DFT results

1. adsorbed layer of Cl atoms on Al/Ir-terminated IrAl(110), in-plane cell area 1.02 nm²: rev-vdW-DF2 (remark: not checked against measurements; lies above a mixture of thinner and denser layers in rev-vdW-DF2) adsorbate formation energy averaged over the layer, 10.8 nm⁻², with the chemical potential set by Cl₂(g) -1.49 eV
2. gas-phase protolysis Ir(EtCp)(cod) + CH3OH → Ir(CH3O)(cod) + EtCpH, EtCpH: 1-ethylcyclopentadiene, cod: 1,5-cyclooctadiene: r²SCAN-D4//ωB97X-D3(BJ) (remark: the same calculation in ωB97M-V missed its lab check on transition metals' reaction enthalpies) enthalpy of reaction at 298 K 168.7 kJ/mol